3C-SiC, Si self-interstitial (Si_i), 3C polytype, charge +3, spin 1/2, about C3v symmetry, nucleus: C with 4 Si at 1.87 to 1.89 Å, 6.45 Å from the atom with the most spin, mean of 6 alike / HSE06 (remark: the cell is far too small for this state) / smallest-magnitude principal component of the carbon-13 HFC tensor: 16.3 MHz / intermediate-magnitude principal value of the ¹³C hyperfine tensor: 16.3 MHz / largest-magnitude principal component of the carbon-13 HFC tensor: 16.3 MHz / part of the ¹³C hyperfine constant a_iso due to core-electron spin polarization: 0.51 MHz